DFT-PBEsol run on HZO (HfZrO4) (P21/m, No. 11), (0 1 0) surface, 7.1 Å film finished: E_vac − E_CBM = 2.30 eV
DFT (LDA) run on ZrLiSiAs (P4/nmm), (100) surface, 3.6 Å film (remark: doubtful: it includes the strain energy of another functional's geometry) finished: surface energy σ = 1.59 J m⁻²
DFT (r2SCAN) run on Zr2N (P42/mnm) finished: DOS near EF (about ±0.4 eV) = 0.464 states/eV per atom
DFT-PBE run on GaAl2PAs2 (Imm2), (010) surface, 6.0 Å film finished: ionization energy = 5.35 eV
DFT-PBEsol run on scandium aluminum nitride (Sc3Al2N5) (R-3m, No. 166), V_N[0] defect (site 1 of 3), 40-atom cell, from the pure elements finished: defect formation energy = 3.44 eV
DFT-PBE run on Ga4Al2N5P (P3m1), neutral Ga vacancy (site 3 of 4), 36-atom cell finished: average outward displacement of the defect's nearest neighbors = -0.286 Å, largest displacement magnitude among host-lattice atoms = 0.467 Å
DFT-PBE run on scandium gallium aluminum nitride (Sc2GaAl3N6) (Cm, No. 8) finished: calculated Eg = 3.02 eV
DFT (r2SCAN) run on (0 1 0)-oriented NbTiSiGe surface (Cm, No. 8), 7.2 Å film finished: calculated Eg = 0.00 eV
DFT-PBEsol run on AlGaP2 (Pmmn), (001) surface, 21.6 Å film finished: average nearest-neighbour interatomic distance = 2.491 Å, geometric slab thickness excluding atomic radii = 19.86 Å, shortest interatomic distance = 2.453 Å
DFT-PBE run on gallium tantalum niobium oxide (Ga4Ta3NbO16) (I-42m, No. 121) finished: calculated Eg = 2.11 eV
SCAN run on cobalt nickel silicide (Co3NiSi8) (Pm-3m, No. 221), V_Si[0] defect, 24-atom cell, from the pure elements (remark: doubtful: it includes the strain energy of another functional's geometry) finished: defect formation energy = 2.59 eV
DFT (r2SCAN) run on Sr6AlGaN6 (P-6), O substituting for N (next to 1 Ga), 1 in 12 finished: cell length a = 7.619 Å, unit cell dimension c = 5.353 Å, average nearest-neighbor distance at the doped site = 1.928 Å, per-atom volume change ΔV/V0 = 0.348 %